bond scission of adsorbed Al(CH3)3Cl that gives Al(CH3)3* and Cl* on molybdenum (111) | RPBE//rev-vdW-DF2 (remark: this method puts whole depositions too far uphill) | ΔEr (each adsorbed species calculated separately): -1.47 eV
scission of surface-bound CH3C(C)O into surface-bound CH3CO and a carbon adatom on Ru(0001) | optB88-vdW//rev-vdW-DF2 (remark: not checked against measurements) | ΔEr (each adsorbed species calculated separately): -0.10 eV
amorphous SiO2 surface with an OH density of 4.1 nm⁻², reaction Mo(CO)6 → Mo(CO)5* + CO at a full inhibitor layer of 2,2,6,6-tetramethyl-3,5-heptanedione (enol) (bound by Hthd + OH* → C11H19O2* + H2O; 1.4 per nm²), less one molecule per cell,, in-plane cell area 1.45 nm² | optB88-vdW//r2SCAN+rVV10 (remark: not checked against measurements; one patch of a glass that a learned potential made; the slab has a lower form) | ΔE, separated reactants → adsorbed products: -0.25 eV | reaction energy from the separated reactants to the separated products: 0.13 eV
reaction Rh(EtCp)(chd)* + O* → Rh(cyclo[CH2CHCHCHCHCH])(EtCp)* + OH* on Rh(211), chd: 1,3-cyclohexadiene | optB88-vdW//rev-vdW-DF2 (remark: this method puts whole depositions too far uphill; a bond is so stretched that an adsorbate may be little more than its pieces) | ΔEr (each adsorbed species calculated separately): -1.75 eV
bare Co(0001), reaction BuPO3H2 → C4H10O3P* + H* (by C-H scission; BuPO3H2 = butylphosphonic acid), 1.47 nm² cell | optB88-vdW//r2SCAN+rVV10 (remark: not checked against measurements) | ΔE, separated reactants → adsorbed products: -0.88 eV
splitting of chemisorbed NiI2 into adsorbed NiI and an iodine adatom on Si-terminated NiSi2(111) | RPBE//rev-vdW-DF2 (remark: this method puts whole depositions too far uphill) | ΔEr (each adsorbed species calculated separately): -0.50 eV
reaction N2* → 2 N* on Si-terminated tetragonal MoSi2(112) precovered with 16.9 Si per nm², slab cell with a surface area of 1.24 nm² | RPBE//rev-vdW-DF2 (remark: not checked against measurements; the surface itself rearranges; the layer rearranges into a lower form than its reference; the layer has a lower arrangement that the search missed) | ΔEr (each adsorbed species calculated separately): -0.73 eV